Computed values

Task: estimate the transition-state theory on HSE06-D3(BJ)//r2SCAN+rVV10 result for the reaction OH* + iPrOH → OiPr* + H2O (iPrOH = isopropanol) on amorphous SiO₂ with a methylated surface, used as a model of SiOCH, having 2.8 Si-CH₃ and 1.4 OH per square nanometer (1.45 nm² supercell, gas pressure 10 Pa) (remark: r2SCAN+rVV10 missed its lab check on sticking probabilities; one patch of a glass that a learned potential made; the slab may have a lower form).
Answer: lg(r_net / s⁻¹) per site, competing pathways excluded, T = 150 °C -8.2, lg(r_net / s⁻¹) per site, competing pathways excluded, T = 250 °C -6.9, lg(r_net / s⁻¹) per site, competing pathways excluded, T = 350 °C -6.0 and lg(r_net / s⁻¹) per site, competing pathways excluded, T = 450 °C -5.3

Task: estimate the transition-state theory on r2SCAN+rVV10 result for the reaction N-H* + RuCp2 → N-Ru(C5H5)* + CpH (RuCp2 = bis(cyclopentadienyl)ruthenium) at a full inhibitor layer of acetic acid (bound by AcOH + NH2* → C2H3O2* + NH3; 4.3 per nm²) on amorphous Si3N4 with 4.3 NH2 and 4.3 NH per nm² (1.16 nm² cell, gas at 10 Pa) (remark: not checked against measurements; its edge-sharing tetrahedra may be unusually reactive; one patch of a glass that a learned potential made; the slab has a lower form; with estimated vibrations).
Answer: lg(r_net / s⁻¹) per site, competing pathways excluded, T = 150 °C -30.8, lg(r_net / s⁻¹) per site, competing pathways excluded, T = 250 °C -25.1 and lg(r_net / s⁻¹) per site, competing pathways excluded, T = 350 °C -21.1

Task: estimate the transition-state theory on HSE06-D3(BJ)//r2SCAN+rVV10 result for the reaction O-H* + MoOF4 → O-MoOF3* + HF on a-HfO₂ (6.7 OH/nm²) (1.19 nm² supercell, gas pressure 10 Pa) (remark: r2SCAN+rVV10 missed its lab check on sticking probabilities; includes a rearrangement of the surface; one patch of a glass that a learned potential made; the adsorbed molecule has a nearly broken bond; the products lie above the transition state; the saddle covers only part of the step).
Answer: lg(r_net / s⁻¹) per site, competing pathways excluded, T = 150 °C 1.9, lg(r_net / s⁻¹) per site, competing pathways excluded, T = 250 °C 4.1, lg(r_net / s⁻¹) per site, competing pathways excluded, T = 350 °C 4.2 and lg(r_net / s⁻¹) per site, competing pathways excluded, T = 450 °C 4.2

Task: estimate the transition-state theory on optB88-vdW//r2SCAN+rVV10 result for the reaction [C4H9S]* + Hf(NO3)4 → NO3* + [C4H9S]Hf(NO3)3 at a full inhibitor layer of butanethiol (bound by BuSH → C4H9S* + ½ H2; 5.7 per nm²) on bare Ru(0001) surface (1.57 nm² supercell, gas pressure 10 Pa) (remark: not checked against measurements; from a constrained structure, not a true saddle; the adsorbed precursor is ionized, so this holds only at about one per cell; the final products' energy is unknown; with estimated vibrations).
Answer: lg(r_net / s⁻¹) per site, competing pathways excluded, T = 150 °C -38.9, lg(r_net / s⁻¹) per site, competing pathways excluded, T = 250 °C -31.9 and lg(r_net / s⁻¹) per site, competing pathways excluded, T = 350 °C -27.0

Q: What does transition-state theory on r2SCAN+rVV10 give for the reaction [C5H4N]* + Ru(EtCp)2 → EtCp* + [C5H4N]Ru(EtCp)* (Ru(EtCp)2 = bis(ethylcyclopentadienyl)ruthenium) at a full inhibitor layer of pyridine (bound by pyridine → C5H4N* + ½ H2; 4.7 per nm²) on bare W(110) surface (1.48 nm² supercell, gas pressure 10 Pa) (remark: not checked against measurements; from a constrained structure, not a true saddle; the final products' energy is unknown; with estimated vibrations)?
A: The lg(r_net / s⁻¹) per site, competing pathways excluded, T = 150 °C is -59.7, the lg(r_net / s⁻¹) per site, competing pathways excluded, T = 250 °C is -48.6 and the lg(r_net / s⁻¹) per site, competing pathways excluded, T = 350 °C is -41.1.